Simulation summary

transition state of the gas-phase oxidative addition MoCp2 + SiH2Cl2 → MoH(SiHCl2)Cp2, on the triplet surface; ωB97X-D3(BJ); magnitude of the imaginary frequency: 225 cm-1; C-Si distance (additional bond between the two reactants): 2.80 Å; C-Si Mayer bond order (additional bond between the two reactants): 0.12; total Hirshfeld charge on the first reactant's atoms: 0.37 e; net spin population on the first reactant's atoms: 1.82
the transition state of the gas-phase reaction HN(CH3)2 + cyclo[CH2SiH2CH2SiH2] → CH3N(CH3)SiH2CH2SiH2CH3, singlet path; second reactant: a molecular model of a carbosilane ring of two Si; surface modeled: a low-k organosilicate; ωB97X-D3(BJ); magnitude of the imaginary frequency: 306 cm-1; total Hirshfeld charge on the first reactant's atoms: 0.35 e
activated complex through which Si2H6 oxidatively adds to RuCl2(CO)2 in the gas phase to yield Ru(SiH3)2Cl2(CO)2, triplet path; ωB97X-D3(BJ); magnitude of the imaginary frequency: 120 cm-1; total Hirshfeld charge on the first reactant's atoms: -0.08 e; net spin population on the first reactant's atoms: 1.68
transition state of the gas-phase reaction RuO4 + SiCl(OSiH3)3 → RuO3(OSi(OSiH3)3)Cl, singlet path; second reactant: a molecular model of a chloride; surface modeled: silica; ωB97X-D3(BJ); magnitude of the imaginary frequency: 127 cm-1; total Hirshfeld charge on the first reactant's atoms: 0.21 e
transition state of the gas-phase reaction Ru(tmm)(CO)2 + Si(NH2)(OSiH3)3 → RuH(NHSi(OSiH3)3)(tmm)(CO)2, singlet path; second reactant: a molecular model of an amino group on oxide; surface modeled: silicon oxynitride; tmm: trimethylenemethane; ωB97X-D3(BJ); magnitude of the imaginary frequency: 733 cm-1; C-H distance (additional bond between the two reactants): 1.82 Å; C-H Mayer bond order (additional bond between the two reactants): 0.18; total Hirshfeld charge on the first reactant's atoms: 0.30 e
the transition state of the gas-phase ligand exchange TiI4 + SiH3N(CH3)2 → Ti(N(CH3)2)I3 + SiH3I, singlet path; ωB97X-D3(BJ); magnitude of the imaginary frequency: 104 cm-1; total Hirshfeld charge on the first reactant's atoms: 0.01 e
the transition state of the gas-phase reaction Hf(MeCp)2(CH3)2 + SiH3NHSiH3 → Hf(N(SiH3)2)(MeCp)(CH3)2 + MeCpH, singlet path; second reactant: a molecular model of an imide bridge; surface modeled: silicon nitride; MeCpH: 1-methylcyclopentadiene; ωB97X-D3(BJ); magnitude of the imaginary frequency: 1311 cm-1; total Hirshfeld charge on the first reactant's atoms: 0.10 e
gas-phase ligand-exchange TS for MoF<sub>6</sub> + AlH(CH<sub>3</sub>)<sub>2</sub> → MoHF<sub>5</sub> + Al(CH<sub>3</sub>)<sub>2</sub>F, step 1 of 2 along the singlet reaction coordinate; ωB97X-D3(BJ); magnitude of the imaginary frequency: 167 cm-1; total Hirshfeld charge on the first reactant's atoms: 0.18 e
the transition state of the gas-phase silylation CuI + SiH4 → Cu(SiH3) + HI, singlet path; ωB97X-D3(BJ); magnitude of the imaginary frequency: 833 cm-1; Cu-H distance (additional bond between the two reactants): 1.48 Å; Cu-H Mayer bond order (additional bond between the two reactants): 0.56; I-Si distance (additional bond between the two reactants): 4.45 Å; I-Si Mayer bond order (additional bond between the two reactants): 0.12; total Hirshfeld charge on the first reactant's atoms: 0.16 e
transition state (TS) of WF<sub>6</sub>(g) + SiH(NH<sub>2</sub>)<sub>3</sub>(g) → WHF<sub>5</sub>(g) + SiF(NH<sub>2</sub>)<sub>3</sub>(g), singlet path; second reactant: a molecular model of a hydride on nitride; surface modeled: silicon nitride; ωB97X-D3(BJ); magnitude of the imaginary frequency: 104 cm-1; W-Si distance (additional bond between the two reactants): 3.09 Å; W-Si Mayer bond order (additional bond between the two reactants): 0.18; total Hirshfeld charge on the first reactant's atoms: -0.18 e
gas-phase transition state leading from W(CO)<sub>5</sub> and CH<sub>3</sub>OH to the oxidative-addition product WH(CH<sub>3</sub>O)(CO)<sub>5</sub>, singlet PES; ωB97X-D3(BJ); magnitude of the imaginary frequency: 1188 cm-1; C-H distance (additional bond between the two reactants): 1.80 Å; C-H Mayer bond order (additional bond between the two reactants): 0.16; total Hirshfeld charge on the first reactant's atoms: 0.16 e
transition state of the gas-phase reaction CH3C(O)OH + Si(OH)(OSiH3)3 → H2O + Si(OSiH3)3(OC(O)(CH3)), singlet path; second reactant: a molecular model of a lone silanol; surface modeled: silica; ωB97X-D3(BJ); magnitude of the imaginary frequency: 70 cm-1; total Hirshfeld charge on the first reactant's atoms: 0.06 e
the transition state of the gas-phase insertion GeCl4 + SiCl2 → GeCl3SiCl3, singlet path; ωB97X-D3(BJ); magnitude of the imaginary frequency: 219 cm-1; total Hirshfeld charge on the first reactant's atoms: -0.05 e
transition state of the gas-phase oxidative addition Rh(acac) + SiH2Cl2 → Rh(SiH2Cl)(acac)Cl, triplet path; acac: acetylacetonate; ωB97X-D3(BJ); magnitude of the imaginary frequency: 151 cm-1; Rh-Cl distance (additional bond between the two reactants): 3.10 Å; Rh-Cl Mayer bond order (additional bond between the two reactants): 0.12; total Hirshfeld charge on the first reactant's atoms: 0.18 e; net spin population on the first reactant's atoms: 1.91
gas-phase transition state en route from WO2Cl2 and H2 to the addition product W(OH)2Cl2, singlet path; ωB97X-D3(BJ); magnitude of the imaginary frequency: 2106 cm-1; W-H distance (additional bond between the two reactants): 2.42 Å; W-H Mayer bond order (additional bond between the two reactants): 0.18; total Hirshfeld charge on the first reactant's atoms: -0.10 e
the transition state of the gas-phase abstraction Ru(EtCp)(dmpd) + H → Ru(cyclo[C(CHCH3)CHCHCHCH])(dmpd) + H2, doublet path; dmpd: 2,4-dimethylpentadienyl; ωB97X-D3(BJ); magnitude of the imaginary frequency: 1326 cm-1; total Hirshfeld charge on the first reactant's atoms: 0.02 e; net spin population on the first reactant's atoms: 0.55
TS of the silylation AlH(CH<sub>3</sub>)<sub>2</sub>(g) + Si<sub>2</sub>H<sub>6</sub>(g) → AlH(SiH<sub>3</sub>)(CH<sub>3</sub>)(g) + SiH<sub>3</sub>CH<sub>3</sub>(g), singlet PES; ωB97X-D3(BJ); magnitude of the imaginary frequency: 350 cm-1; Al-Si distance (additional bond between the two reactants): 2.60 Å; Al-Si Mayer bond order (additional bond between the two reactants): 0.34; total Hirshfeld charge on the first reactant's atoms: -0.01 e
transition state for the insertion reaction WF<sub>6</sub> + SiCl<sub>2</sub> → W(SiCl<sub>2</sub>F)F<sub>5</sub> in the gas phase, singlet PES; ωB97X-D3(BJ); magnitude of the imaginary frequency: 159 cm-1; total Hirshfeld charge on the first reactant's atoms: 0.02 e
WOCl<sub>4</sub> + HCOOH → WO(HCOO)Cl<sub>3</sub> + HCl TS (protolysis, gas phase), singlet PES; ωB97X-D3(BJ); magnitude of the imaginary frequency: 47 cm-1; total Hirshfeld charge on the first reactant's atoms: 0.06 e
transition state (TS) of MoOF<sub>4</sub>(g) + HOSiH<sub>2</sub>OSiH<sub>2</sub>OH(g) → MoO(OSiH<sub>2</sub>OSiH<sub>2</sub>OH)F<sub>3</sub>(g) + HF(g), singlet path; second reactant: a molecular model of a pair of neighbouring silanols; surface modeled: silica; ωB97X-D3(BJ); magnitude of the imaginary frequency: 728 cm-1; total Hirshfeld charge on the first reactant's atoms: -0.02 e
gas-phase ligand-exchange TS for SiHCl<sub>3</sub> + SiH<sub>2</sub>I<sub>2</sub> → SiCl<sub>3</sub>I + SiH<sub>3</sub>I, singlet PES; ωB97X-D3(BJ); magnitude of the imaginary frequency: 177 cm-1; Si-Si distance (additional bond between the two reactants): 2.96 Å; Si-Si Mayer bond order (additional bond between the two reactants): 0.18; total Hirshfeld charge on the first reactant's atoms: -0.02 e
transition-state structure for vapor-phase formation of MoO(OSiH<sub>2</sub>OSiH<sub>2</sub>OSiH<sub>2</sub>OSiH<sub>2</sub>F)F<sub>3</sub> from MoOF<sub>4</sub> and cyclo-(OSiH<sub>2</sub>OSiH<sub>2</sub>OSiH<sub>2</sub>OSiH<sub>2</sub>), singlet path; second reactant: a molecular model of a siloxane ring of four Si; surface modeled: silica; ωB97X-V; magnitude of the imaginary frequency: 165 cm-1; total Hirshfeld charge on the first reactant's atoms: 0.02 e
gas-phase ligand-exchange TS for SiH<sub>3</sub>N(CH<sub>3</sub>)<sub>2</sub> + BCl<sub>3</sub> → SiH<sub>2</sub>ClN(CH<sub>3</sub>)<sub>2</sub> + BHCl<sub>2</sub>, singlet PES; ωB97X-D3(BJ); magnitude of the imaginary frequency: 163 cm-1; Si-B distance (additional bond between the two reactants): 2.52 Å; Si-B Mayer bond order (additional bond between the two reactants): 0.14; total Hirshfeld charge on the first reactant's atoms: 0.25 e
transition state (TS) of HF(g) + Si(CH<sub>3</sub>)(OSiH<sub>3</sub>)<sub>3</sub>(g) → CH<sub>4</sub>(g) + SiF(OSiH<sub>3</sub>)<sub>3</sub>(g), singlet path; second reactant: a molecular model of a methyl; surface modeled: a low-k organosilicate; ωB97X-D3(BJ); magnitude of the imaginary frequency: 768 cm-1; H-Si distance (additional bond between the two reactants): 1.80 Å; H-Si Mayer bond order (additional bond between the two reactants): 0.17; total Hirshfeld charge on the first reactant's atoms: -0.09 e
the transition state of the gas-phase abstraction Rh(cod)Cp + H → Rh(cyclo[CH2CH2CHCHCH2CHCHCH])Cp + H2, doublet path; cod: 1,5-cyclooctadiene; ωB97X-D3(BJ); magnitude of the imaginary frequency: 1335 cm-1; total Hirshfeld charge on the first reactant's atoms: 0.05 e; net spin population on the first reactant's atoms: 0.52
RuOF<sub>4</sub> + HCl → Ru(OH)ClF<sub>4</sub> addition transition state in the gas phase, singlet PES; ωB97X-D3(BJ) (remark: a structure keeps a stray imaginary mode; spin-contaminated); magnitude of the imaginary frequency: 1200 cm-1; total Hirshfeld charge on the first reactant's atoms: -0.04 e; magnitude of the net spin population on the first reactant's atoms: 0.00
transition state of the gas-phase ligand exchange Ni(CH2CHCH2)Cp + AlH3 → NiHCp + AlH2(CH2CHCH2), step 1 of 2 on the triplet surface; ωB97X-D3(BJ); magnitude of the imaginary frequency: 80 cm-1; Ni-Al distance (additional bond between the two reactants): 2.74 Å; Ni-Al Mayer bond order (additional bond between the two reactants): 0.25; total Hirshfeld charge on the first reactant's atoms: 0.20 e; net spin population on the first reactant's atoms: 1.91
transition state of the gas-phase protolysis MoOCl4 + (CH3)3CNH2 → MoO((CH3)3CNH)Cl3 + HCl, singlet PES; ωB97X-D3(BJ); magnitude of the imaginary frequency: 598 cm-1; total Hirshfeld charge on the first reactant's atoms: -0.08 e
gas-phase ligand-exchange TS for BCl<sub>3</sub> + SiH(CH<sub>3</sub>)<sub>3</sub> → BHCl<sub>2</sub> + SiCl(CH<sub>3</sub>)<sub>3</sub>, singlet PES; ωB97X-D3(BJ); magnitude of the imaginary frequency: 196 cm-1; total Hirshfeld charge on the first reactant's atoms: -0.27 e
gas-phase ligand-exchange TS for SiBr<sub>4</sub> + AlH<sub>3</sub> → SiHBr<sub>3</sub> + AlH<sub>2</sub>Br, step 1 of 2 along the singlet reaction coordinate; ωB97X-D3(BJ); magnitude of the imaginary frequency: 185 cm-1; total Hirshfeld charge on the first reactant's atoms: 0.15 e
TS of the silylation Ga(CH<sub>3</sub>)<sub>3</sub>(g) + Si<sub>2</sub>H<sub>6</sub>(g) → Ga(SiH<sub>3</sub>)(CH<sub>3</sub>)<sub>2</sub>(g) + SiH<sub>3</sub>CH<sub>3</sub>(g), singlet PES; ωB97X-D3(BJ); magnitude of the imaginary frequency: 310 cm-1; Ga-Si distance (additional bond between the two reactants): 2.57 Å; Ga-Si Mayer bond order (additional bond between the two reactants): 0.34; total Hirshfeld charge on the first reactant's atoms: 0.01 e
transition state of the gas-phase insertion SiH(N(CH3)2)3 + SiH2 → CH3N(CH3)Si(N(CH3)2)(SiH3)N(CH3)CH3, singlet PES; ωB97X-D3(BJ); magnitude of the imaginary frequency: 149 cm-1; total Hirshfeld charge on the first reactant's atoms: 0.17 e